Within r²SCAN+SOC, neutral interstitial helium in La3RhIn3Sn2 (P31m) (simulation box of 27 atoms) is found to have an average DOS within approximately ±0.4 eV of the Fermi level of 0.422 states/eV per atom.
Within DFT-LDA, a neutral Ga vacancy (next to 2 N) in InGa2N2As (Imm2) (30-atom cell) is found to have an average DOS within approximately ±0.4 eV of the Fermi level of 0.103 states/eV per atom.
Chromium on the aluminum site in aluminium diboride (P6/mmm) (6.25% Cr-doped) was studied in DFT (PBEsol), where its average DOS within approximately ±0.4 eV of the Fermi level equals 0.139 states/eV per atom.
Within r2SCAN meta-GGA, aluminum on the molybdenum site in molybdenum diarsenide (C2/m) (1-in-12 replacement) is found to have an average DOS within approximately ±0.4 eV of the Fermi level of 0.381 states/eV per atom.
Mg4PtSn (R-3m) was studied in DFT (PBEsol), where its average DOS within approximately ±0.4 eV of the Fermi level equals 0.410 states/eV per atom, its G_VRH equals 18.29 GPa, its E_VRH equals 49.31 GPa, its C11 equals 82.20 GPa, its C12 equals 40.51 GPa and its C13 equals 43.27 GPa.
Within HSE06 hybrid DFT, beryllium on the silicon site in CrB-type scandium monosilicide (8.33% Be-doped) is found to have an average DOS within approximately ±0.4 eV of the Fermi level of 0.407 states/eV per atom.
A neutral silicon vacancy (site 2 of 7) in SnSi7C2 (Cm) (simulation box of 30 atoms) was studied in rev-vdW-DF2, where its average DOS within approximately ±0.4 eV of the Fermi level equals 0.109 states/eV per atom.
Within r²SCAN+D3(BJ), Sr2Pd2CuGe3 (Pm) is found to have an average DOS within approximately ±0.4 eV of the Fermi level of 0.499 states/eV per atom.
Neutral interstitial lithium in TiRuSi (Pnma) (simulation box of 24 atoms) was studied in rSCAN (remark: doubtful: the average over energy may be far from the value at the Fermi level itself, and can even change the other way), where its average DOS within approximately ±0.4 eV of the Fermi level equals 0.443 states/eV per atom.
Neutral zinc on the tin site in BaSrZn2SiSn (P3m1) (simulation box of 24 atoms) was studied in r²SCAN+SOC, where its average DOS within approximately ±0.4 eV of the Fermi level equals 0.344 states/eV per atom.
B substituting for C (site 1 of 2) in V4GaC3 (P63/mmc) (5.56% B) was studied in r²SCAN+D3(BJ), where its average DOS within approximately ±0.4 eV of the Fermi level equals 0.396 states/eV per atom.
Within r²SCAN+rVV10, iridium on the gold site (next to 10 Au and 2 Sn) in ζ′-Au5Sn (1-in-20 replacement) (remark: doubtful) is found to have an average DOS within approximately ±0.4 eV of the Fermi level of 0.340 states/eV per atom.